DFT results

r²SCAN ΔSCF run on B4 zinc oxide, Ag-for-Zn substitution neighboring a Li interstitial, charge 0, atom: Ag with 4 O at 2.16 to 2.50 Å, 1 Li at 2.51 Å and 1 Zn at 2.79 Å, part of the defect (remark: such values missed their lab check, which had only other elements) finished: Ag 3d core-level binding energy shift relative to substitutional Ag on the Zn site in charge state -1 = 1.10 eV, initial-state contribution to the Ag 3d core-level shift relative to substitutional Ag on the Zn site in charge state -1 = 1.28 eV, final-state contribution to the Ag 3d core-level shift relative to Ag on the Zn site in charge state -1 = -0.18 eV